Computed values

r2SCAN+rVV10 run on slab model of the monoclinic ZrO2 (100) surface (P21/c, free-standing, 6 cation layers), 1 HF adsorbed on each surface per 28 Å² cell (remark: not checked against measurements) finished: surface stress along the cell's 5.23 Å edge (positive if tensile) = 0.65 N/m, surface stress perpendicular to the cell's 5.23 Å edge (positive if tensile) = -0.30 N/m, magnitude of the shear surface stress along the cell's 5.23 Å edge = 0.05 N/m